DFT results

Compound & Symmetry & Case & Theory & Remark & eQV_zz/h at the ⁷⁵As nucleus [MHz] & Voronoi spin population of the atom [electrons] \\
\hline
zinc-blende gallium(III) arsenide & - & antisite Ga on the As sublattice (GaAs), charge +1, spin 3/2, about Td symmetry, nucleus: As with 4 Ga at 2.45 to 2.46 Å, 6.94 Å from the atom with the most spin, mean of 12 alike & DD-PBE0 on HSE06 geometries & the ground state is unsure & -1.54 & 0.004 \\
quartz (silicon dioxide) & P3₂21, #154 & F–As complex (FO–AsSi), charge -1, spin 1/2, about C1 symmetry, nucleus: As with 3 O at 1.83 to 2.04 Å, part of the defect and with the most spin & DD-PBE0 on HSE06 geometries & this charge is never the stable one & -274 & 0.697 \\